DFT results

| compound | symmetry | case | functional | remark | result |
|---|---|---|---|---|---|
| Ni13Pt2 | P-1 | interstitial B | r2SCAN | with the framework broken | binding energy of a single interstitial B atom 0.49 eV |
| CoAl4 | No. 65 | B_{i} defect | r2SCAN | - | binding energy of a single interstitial B atom -1.41 eV; relaxation volume Ω_rel of an interstitial boron atom 0.6 Å³; ΔM_tot of the cell on adding one B atom 0.00 μ_B |
| ordered CdTe0.25Se0.75 | No. 215 | B_{i} defect | r²SCAN+rVV10 | - | binding energy of a single interstitial B atom -3.66 eV; relaxation volume Ω_rel of an interstitial boron atom 17.4 Å³; ΔM_tot of the cell on adding one B atom 0.99 μ_B |
| Ta4N5 | No. 87 | B_{i} defect | r2SCAN | - | binding energy of a single interstitial B atom -3.09 eV; relaxation volume Ω_rel of an interstitial boron atom 4.3 Å³; ΔM_tot of the cell on adding one B atom 0.00 μ_B |
| Zr6O | No. 162 | B_{i} defect | r2SCAN | - | binding energy of a single interstitial B atom 0.61 eV; relaxation volume Ω_rel of an interstitial boron atom 9.5 Å³; ΔM_tot of the cell on adding one B atom 0.00 μ_B |
| Hf3Zr6O | Cmc21 | interstitial B | r2SCAN | - | binding energy of a single interstitial B atom 0.64 eV; relaxation volume Ω_rel of an interstitial boron atom 9.3 Å³; ΔM_tot of the cell on adding one B atom 0.00 μ_B |
| Li5Sr2Pd5 | No. 47 | B_{i} defect | r2SCAN | - | binding energy of a single interstitial B atom -0.82 eV; relaxation volume Ω_rel of an interstitial boron atom 15.9 Å³; ΔM_tot of the cell on adding one B atom 0.00 μ_B |
| Hf2TiN | No. 71 | B_{i} defect | r2SCAN | - | binding energy of a single interstitial B atom 0.83 eV; relaxation volume Ω_rel of an interstitial boron atom 7.0 Å³; ΔM_tot of the cell on adding one B atom 0.00 μ_B |
| ordered ZnTe0.25Se0.75 | No. 160 | B_{i} defect | r²SCAN+rVV10 | with the framework broken | binding energy of a single interstitial B atom -4.14 eV |
| FeCo4Ga | No. 12 | B_{i} defect | r2SCAN | - | binding energy of a single interstitial B atom -1.51 eV; relaxation volume Ω_rel of an interstitial boron atom 10.1 Å³; ΔM_tot of the cell on adding one B atom -1.3 μ_B |
| Pd2Pt8Zn | No. 12 | B_{i} defect | r2SCAN | - | binding energy of a single interstitial B atom 0.54 eV; relaxation volume Ω_rel of an interstitial boron atom 8.8 Å³; ΔM_tot of the cell on adding one B atom 0.00 μ_B |
| Hf4N3 | R3m | interstitial B | r2SCAN | - | binding energy of a single interstitial B atom 1.45 eV; relaxation volume Ω_rel of an interstitial boron atom 5.7 Å³; ΔM_tot of the cell on adding one B atom -3.31 μ_B |